DFT results

p(2×2)-O/Ir(111) (0.25 ML, fcc hollow), surface Ir atom (bonded to H and 9 Ir; 1.2 Å below the adsorbate-free surface's top heavy atom) beside reacted AlH3(NMe3) (split into C3H11AlN (on Ir and O) and H (on Ir)), coverage 0.98 per nm²
functional: RPBE ΔSCF on r2SCAN+rVV10 geometries
remark: its lab check passed, but had no case like this; other products may be lower
Ir 4f7/2 binding energy (referenced to the Fermi level, calibrated to one measured line): 60.44 eV
iridium 4f7/2 core-electron binding energy shift (ΔCEBE) from the same level in the substrate: -0.36 eV